Co(acac)2 adsorbed on Al/Co-terminated CoAl(110) precovered with 4.4 C2H5 per nm², 1.6 nm² cell, acac: acetylacetonate by optB88-vdW//rev-vdW-DF2 (remark: the same calculation in rev-vdW-DF2 missed its lab check on clean surfaces) -> binding energy to the surface (negative if bound) -1.26 eV
gas-phase dissociative ionization e⁻ + Ir(MeCp)(CO) → Ir(MeCp) + CO⁺ + 2 e⁻ by PBE0-D3(BJ)//ωB97X-D3(BJ) (remark: not checked against measurements; a ground state's spin is unsure) -> Eth (thermochemical, 0 K) 17.15 eV